Calculated properties

Crystal, Symmetry, Case, Theory, Remark, Result
Ga2Te3, -, "sheet, on the lattice of Sb2Te3", PBEsol+D3, -, ionization energy 5.00 eV
orthorhombic Hg3PbS2Se2, No. 42, -, PET-OMat-S (machine-learned potential), -, V/N 31.0 Å³ per atom
AlB2-type plutonium diboride, No. 191, uniaxial strain ∥ [0001]: +1%, PBEsol+SOC, not the ground state, density of electronic states g(E) within roughly 0.2 eV on either side of the Fermi level 1.335 states/eV per atom; maximum local spin moment 3.155 μB; largest absolute orbital contribution to an atom's magnetic moment 1.718 μB
monoclinic In3BNAs3, No. 8, -, PET-MAD-S 1.6 (machine-learned potential), -, B_0 68 GPa
SnCdSSe, P2/m, -, GGA-PBEsol, -, V/N 23.1 Å³ per atom
tetragonal ZnMnSrAs, No. 129, constrained to the SrMnZnP lattice, HISS, -, calculated bandgap 0.00 eV
Cd2HgZnS4, Pm, Pm order with 62% unlike pairs, WC, -, V/N 23.2 Å³ per atom
tetragonal Zr2GeAs3, No. 115, -, LDA, -, density of electronic states g(E) within roughly 0.2 eV on either side of the Fermi level 0.331 states/eV per atom
orthorhombic RuTaSi, No. 62, -, GAM, -, V/N 14.3 Å³ per atom
rhombohedral Zn3HgS3Te, No. 160, -, Stillinger-Weber (force field), -, min. optical phonon freq. at Γ (imag. as negative) 40.91 1/cm
monoclinic ordered Ga0.375Al0.625As, No. 8, -, r²SCAN, -, V/N 22.8 Å³ per atom
orthorhombic In4BP4Sb, No. 44, -, r²SCAN, -, V/N 24.1 Å³ per atom